We ran r2SCAN meta-GGA on the Te_I defect in cesium magnesium iodide (space group P63/mmc) (1 in 18) and found that its cell spin magnetic moment is 0.999 Bohr magnetons and its largest atomic spin magnetic moment is 0.441 Bohr magnetons. We ran HSE06 hybrid DFT on the v_Pb^{0} defect (site 2 of 4) in Pb7STe6 (space group P-1) (28-atom cell) and found that its calculated largest spacing between adjacent energy levels near the Fermi level is 1.109 eV and its calculated HOMO-LUMO energy gap ΔEHL is 0.000 eV. We ran r2SCAN meta-GGA on the Ca_V defect in zircon-type yttrium orthovanadate (1 in 6) and found that its average distance from the dopant site to its 4 nearest neighbors is 2.240 Å and its ΔV_atom/V_atom is 1.884 %. We ran r2SCAN meta-GGA on the Te_Si defect in diamond cubic silicon (1 in 54) (remark: doubtful: the moment doesn't fit the electron count, so bands are partly filled on this k-mesh) and found that its cell spin magnetic moment is 1.313 Bohr magnetons and its largest atomic spin magnetic moment is 0.045 Bohr magnetons. When the (101) face of Zr4NiGa (space group P4/mcc) (8.2 Å film) is calculated with r2SCAN-L, the calculated E_gap is 0.00 eV. We ran DFT-LDA on the (100) surface of Sc2ZrIn (space group I4/mmm) (8.8 Å film) and found that its work function is 3.67 eV. When LaPt2Ge (space group Cmcm) is calculated with DFT (PBEsol), the N(E) within ~0.2 eV of EF is 0.712 states/eV per atom. When CoNi4 (space group I4/m) is calculated with TM, the net spin moment is 0.87 μB/atom. We ran rMS-RPBEl on the O_i^{0} defect in TaCuAl6 (space group P4/mmm) (32-atom cell, from the pure elements) (remark: doubtful: it includes the strain energy of another functional's geometry) and found that its energy of formation is -2.56 eV. We ran r2SCAN+D3(BJ) on Tl3AlGa2Se4Te2 (space group Cm) and found that its cell volume per atom is 29.9 Å³/atom. When Ra2CdBi2 (space group C2/c) is calculated with MS-PBEl, the calculated largest spacing between adjacent energy levels near the Fermi level is 0.208 eV and the calculated HOMO-LUMO energy gap ΔEHL is 0.208 eV. When Pb2Sn2S3Te (space group Pmm2) is calculated with r2SCAN meta-GGA, the lattice parameter a is 4.247 Å, the length of lattice vector b is 6.066 Å, the length of lattice vector c is 8.722 Å, the crystal density is 6.471 g/cc, the average nearest-neighbour interatomic distance is 2.873 Å and the average nearest-neighbor distance around S (CN = 6) is 3.021 Å. We ran HSE06 hybrid DFT on the (110) surface of Rb2Co2NiS4 (space group Fmmm) (4.9 Å film) and found that its net spin moment is 0.44 μB/atom. We ran r2SCAN meta-GGA on the Al_Si defect in Pu3Si2 (space group P4/mbm) (1 in 12) and found that its N(E) within ~0.4 eV of EF is 1.554 states/eV per atom, its spin polarization near the Fermi level is 66.50 %, its cell spin magnetic moment is 101.4 Bohr magnetons and its largest atomic spin magnetic moment is 5.458 Bohr magnetons. When the v_Y^{0} defect (17-fold site) in Y3Zn9Al2 (space group C2/m) (28-atom cell, from the pure elements) is calculated with DFT (PBEsol), the energy of formation is 3.47 eV. We ran r2SCAN meta-GGA on La substituting for Sr (next to 6 Ba and 8 Sr) in Ba3Sr4 (space group I4/mmm) (1 in 20) and found that its N(E) within ~0.4 eV of EF is 1.429 states/eV per atom. When a nanosheet of NbSn2PtS8 (space group P2/m) (2 layers) is calculated with r2SCAN+D3(BJ)+SOC (remark: doubtful), the work function is 5.66 eV. When Fe5Pt4Ni7 (space group Pmmm) is calculated with MACE-MPA-0 (machine-learned potential), the B0 is 203 GPa. When CdSnS2 (space group P4/mmm) is calculated with vdW-DF-C09, the N(E) within ~0.4 eV of EF is 0.160 states/eV per atom. We ran DFT (PBEsol) on the (100) face of NbPd (space group C2/m) (13.6 Å film) and found that its N(E) within ~0.2 eV of EF is 0.951 states/eV per atom. When Ca2PdCuP2 (space group P-6m2) is calculated with AM05 (remark: doubtful), the N(E) within ~0.4 eV of EF is 0.276 states/eV per atom. When Sr4SnP (space group P4/mmm) is calculated with HSE06 hybrid DFT, the calculated E_gap is 0.00 eV. We ran r2SCAN meta-GGA on the Ge_V^{0} defect in Ti2VGe2 (space group P4/mbm) (30-atom cell) and found that its N(E) within ~0.4 eV of EF is 0.552 states/eV per atom. We ran HSE12s on a (110) film of NiFe (about 10 Å thick ({110} on the underlying cubic axes)) and found that its net spin moment is 2.07 μB/atom. We ran HISS on the (010) face of bismuth oxide (space group Pbcn) (10.4 Å film) and found that its E_vac − E_VBM is 5.88 eV. When B48AuSi15 (space group Cm) is calculated with DFT-LDA, the calculated largest spacing between adjacent energy levels near the Fermi level is 1.052 eV and the calculated HOMO-LUMO energy gap ΔEHL is 0.000 eV. When a slab cut parallel to the (0001) plane of CoNi2 (about 12 Å thick ({111} on the underlying cubic axes), with Cu for the outermost Ni) is calculated with PBEsol+SOC, the work function is 5.06 eV. We ran r2SCAN meta-GGA on MnIr3 (space group P63/mmc) (remark: not the ground state) and found that its polycrystalline shear wave velocity is 2.542 km s⁻¹ and its Debye temperature (elastic) is 351.2 K. When the (100) face of CaNiGe (space group P4/nmm) (12.4 Å film) is calculated with SCAN+rVV10, the work function is 3.37 eV. We ran HSE06 hybrid DFT on the (110) face of ZrTa2Nb3 (space group P4/mmm) (7.0 Å film) (remark: doubtful: it includes the strain energy of another functional's geometry) and found that its E_surf is 2.15 J m-2. When a neutral Sn vacancy in AgCuHgSnTe4 (space group I-4) (32-atom cell) is calculated with r2SCAN+rVV10 (remark: doubtful: the moment doesn't fit the electron count, so bands are partly filled on this k-mesh), the cell spin magnetic moment is 0.750 Bohr magnetons and the largest atomic spin magnetic moment is 0.071 Bohr magnetons. When the (11-20) face of NaScS2 (space group R-3m) (3.7 Å film) is calculated with DFT-LDA, the conduction band minimum below the vacuum level is 3.43 eV.